Simulation summary

| compound | symmetry | method | result |
|---|---|---|---|
| K₃TiBr₆ | P2₁/c | r2SCAN+U+rVV10 shifted to the HSE06 gap | refractive index at 589 nm (along b) 1.81; refractive index at 589 nm (at 4° from a) 1.81; refractive index at 589 nm (nearly perpendicular to the ab plane) 1.83 |
| BaZn₂Si₂O₇ | Cmcm | r2SCAN shifted to the HSE06 gap | refractive index at 589 nm (along a) 1.67; refractive index at 589 nm (along b) 1.66; refractive index at 589 nm (along c) 1.70 |